First-principles data

Co2 N1 [P-31m] was studied in DFT (r2SCAN), where its calculated band gap equals 0.00 eV.
As1 Bi25 O39 [P1] was studied in DFT (r2SCAN), where its calculated band gap equals 0.00 eV.
S4 Sr1 Y2 [Fd-3m] was studied in r2SCAN+rVV10, where its calculated band gap equals 2.86 eV. Measurements on S4 Sr1 Y2 (orthorhombic, Pnma) find a band gap of 3.1 eV.
Within hybrid DFT (HSE06), Ce2 Ni1 O2 Se2 [P-4m2] is found to have a calculated band gap of 0.00 eV.
Within hybrid DFT (HSE06), ordered Cs0.5Li0.5LaO2 [Cmcm] is found to have a calculated band gap of 4.57 eV.
Within hybrid DFT (HSE06), Cs3 Mo1 O8 Re1 [R3m] is found to have a calculated band gap of 4.65 eV.
AgInMo2O8 [C2] was studied in hybrid DFT (HSE06), where its calculated band gap equals 0.20 eV. Experimentally, AgInMo2O8 (phase not stated) has an optical gap of 2.25 eV (powder, nanostructure, hydrothermal nanosheets, UV-vis diffuse reflectance).
N6 Nb1 Np2 Pu3 [C2/m] was studied in hybrid DFT (HSE06), where its calculated band gap equals 0.00 eV.